Calculated properties

GaPdSr (space group Pnma) was studied in r²SCAN, where its Pd–Ga nearest-neighbor distance equals 2.63 Å and its Sr–Pd nearest-neighbor distance equals 3.12 Å.
Sr6La2Al5Ta3O24 (space group R-3m) was studied in r²SCAN, where its average QTAIM charge of Sr equals 1.62 e, its average QTAIM charge of La equals 2.15 e, its average QTAIM charge of Al equals 2.60 e, its average QTAIM charge of Ta equals 2.98 e and its average QTAIM charge of O equals -1.50 e.
GaPt3Ca2Si4 (space group P-4m2) was studied in r²SCAN, where its spectral width of the hyperbolic regime equals 0.00 eV and its mean ε2 over 800–2500 nm (interband only, no Drude term) equals 30.
ordered K1.5Li0.5HfS3 (space group C2/m) was studied in r2SCAN shifted to the HSE06 gap, where its refractive index in the long-wavelength limit equals 2.28, its clamped-ion dielectric permittivity ε(∞) equals 5.22, its RI at 589 nm equals 2.43, its birefringence Δn at long wavelengths equals 0.127, its optical anisotropy Δn (589 nm) equals 0.180 and its Abbe no. equals 11.
PdZn2F6 (space group P-31m) was studied in r2SCAN shifted to the HSE06 gap, where its refractive index in the long-wavelength limit equals 1.62, its clamped-ion dielectric permittivity ε(∞) equals 2.61, its RI at 589 nm equals 1.64, its birefringence Δn at long wavelengths equals 0.011, its optical anisotropy Δn (589 nm) equals 0.009 and its Abbe no. equals 33.
In2PdSc (space group I4/mmm) was studied in r²SCAN, where its absolute value of the nuclear quadrupole coupling constant of palladium equals 31.6 MHz and its highest Pd NQR frequency equals 9.47 MHz.
Within r2SCAN+rVV10, C6H16Cl2GeN8 (space group C2/c) is found to have an energy above the convex hull of 288 meV per atom, a cohesive energy Ec of 4.01 eV per atom and a volumetric mass density of 1.81 g/cm³.
Sn3Zn3La2 (space group Pmmm) was studied in r²SCAN, where its volume-normalised absorption cross-section of a small spherical particle in water over 400–700 nm equals 17 μm²/μm³ and its volume-normalised absorption cross-section of a small spherical particle in water over 700–1350 nm equals 3.9 μm²/μm³.
Y3Ag3HfSe8 (space group R-3m) was studied in r2SCAN+rVV10, where its energy spacing of the two uppermost valence bands equals 0.00 eV.
Within r²SCAN, Ga2Ir2Ba2B (space group C2/m) is found to have a mean ε2 over 800–2500 nm (interband only, no Drude term) of 16.
AuAgPdLa (space group R3m) was studied in r²SCAN, where its mean atomic volume equals 22.3 Å³ per atom.
Within r²SCAN, In4ZrMg3 (space group I4/mmm) is found to have a formation enthalpy of -0.19 eV per atom.
Within r²SCAN, RuAsO4 (space group I41md) is found to have an orbital-resolved DOS at EF for Ru 4d (eV⁻¹ per Ru atom) of 0.32, an orbital-resolved DOS at EF for As 4s (eV⁻¹ per As atom) of 0.020, an orbital-resolved DOS at EF for As 4p (eV⁻¹ per As atom) of 0.008 and an orbital-resolved DOS at EF for O 2p (eV⁻¹ per O atom) of 0.041.
Sr2GeAsN (space group P21/m) was studied in r2SCAN shifted to the HSE06 gap, where its refractive index in the long-wavelength limit equals 3.10, its clamped-ion dielectric permittivity ε(∞) equals 9.62, its RI at 589 nm equals 3.73, its birefringence Δn at long wavelengths equals 0.664, its optical anisotropy Δn (589 nm) equals 1.105 and its E_onset (direct absorption, α = 1/μm) equals 1.22 eV.
Co5TiSc2B2 (space group P4/mbm) was studied in r²SCAN, where its magnetic moment equals 0.02 μB/atom.
ordered Ba0.5Ca0.5CuSi (space group P-3m1) was studied in r²SCAN, where its bulk resistivity times mean free path along the axis where the product is largest equals 30.0 ×10⁻¹⁶ Ω m².